Simulation summary

We ran r²SCAN+rVV10 on Ge-doped non-polar orthorhombic Hf0.5Zr0.5O2 (Pbcn), Ge on 3.12% of cation sites, 1.56% of O sites vacant and uncompensated (stress-free, one quasi-random Zr16Hf15GeO63 cell) and found that its unit-cell volume per cation site is 36.55 Å³. We ran r²SCAN+rVV10 on Ti-alloyed polar Pca2₁ ZrO2 with Ti on 6.25% of cation sites ((001) film at +3% biaxial strain, one quasi-random Zr30Ti2O64 cell, uniform polarization reversal with oxygen crossing the cation planes, through Pbcm) and found that its volume per cation at the transition state is 33.80 Å³ and its theoretical energy band gap (at the transition state) is 2.96 eV. We ran r²SCAN+rVV10 on wurtzite-structure Ga0.75Sc0.25N with 12.5% anion-site occupancy by oxygen and 4.17% charge-compensating metal-site vacancies (stress-free, one quasi-random Ga34Sc12N42O6 cell, lowest unconstrained path found for polarization reversal in 48 formula units) and found that its volume per cation at the transition state is 24.57 Å³, its c/a (TS) is 1.597 and its theoretical energy band gap (at the transition state) is 2.56 eV. When hexagonal wurtzite AlN containing lanthanum on 8.33% of cation sites, arranged as whole columns along [0001] (stress-free, Al44La4N48 cell, uniform polarization reversal through the layered hexagonal structure) is calculated with r²SCAN+rVV10, the volume per cation at the transition state is 21.25 Å³, the c/a (TS) is 1.262 and the theoretical energy band gap (at the transition state) is 2.55 eV. We ran r²SCAN+rVV10 on zinc-blende-type Ga0.75Sc0.25N alloyed with Gd at a cation fraction of 12.5% (stress-free, one quasi-random Ga30Sc12Gd6N48 cell) and found that its unit-cell volume per cation site is 25.67 Å³. When antipolar orthorhombic (Pbca) Hf0.5Zr0.5O2 with Ga on 6.25% of the cation sites and compensating vacancies on 1.56% of the O sites (clamped to the polar phase's (111) plane at -1% biaxial strain, in its own lowest orientation, one quasi-random Hf15Zr15Ga2O63 cell) is calculated with r²SCAN+rVV10, the unit-cell volume per cation site is 32.72 Å³ and the (σxx + σyy)/2 with z along the plane normal, tensile positive is -3.5 GPa. We ran r²SCAN+rVV10 on wurtzite-structure GaN with 41.7% of its cation sites occupied by Sc ((0001) film at -3% biaxial strain, one quasi-random Ga28Sc20N48 cell, lowest unconstrained path found for polarization reversal in 48 formula units) and found that its volume per cation at the transition state is 24.97 Å³, its c/a (TS) is 1.707 and its theoretical energy band gap (at the transition state) is 2.86 eV. We ran r²SCAN+rVV10 on monoclinic P21/c HfO2 with 3.12% cation-site Ba doping and 1.56% of O sites vacant for charge compensation (clamped to the polar phase's (001) plane at 0% biaxial strain, in its own lowest orientation, one quasi-random Hf31BaO63 cell) and found that its unit-cell volume per cation site is 34.26 Å³ and its (σxx + σyy)/2 with z along the plane normal, tensile positive is -0.7 GPa. When Sn-alloyed polar Pca2₁ ZrO2 with Sn on 3.12% of cation sites (stress-free, one quasi-random Zr31SnO64 cell, uniform polarization reversal with oxygen crossing the cation planes, through Pbcm) is calculated with r²SCAN+rVV10, the volume per cation at the transition state is 33.01 Å³ and the theoretical energy band gap (at the transition state) is 4.38 eV. When the antipolar Pbca phase of HfO2 with Lu substituted on 6.25% of the cation sites and 1.56% of the O sites vacant for charge compensation (stress-free, one quasi-random Hf30Lu2O63 cell) is calculated with r²SCAN+rVV10, the unit-cell volume per cation site is 33.16 Å³. We ran r²SCAN+rVV10 on polar orthorhombic (Pca21) ZrO2 with Sc on 6.25% of the cation sites and compensating vacancies on 1.56% of the O sites ((001) film at +1% biaxial strain, one quasi-random Zr30Sc2O63 cell, uniform polarization reversal with the polar and spacer layers swapping roles) and found that its volume per cation at the transition state is 34.39 Å³ and its theoretical energy band gap (at the transition state) is 4.25 eV. When ZrO2:La (Pca2₁, La on 6.25% of cation sites, 1.56% of O sites vacant for charge balance), dopants filling adjacent (010) cation planes in turn (stress-free, Zr30La2O63 cell, uniform polarization reversal with oxygen crossing the cation planes, through Pbcm) is calculated with r²SCAN+rVV10, the volume per cation at the transition state is 33.78 Å³ and the theoretical energy band gap (at the transition state) is 3.63 eV.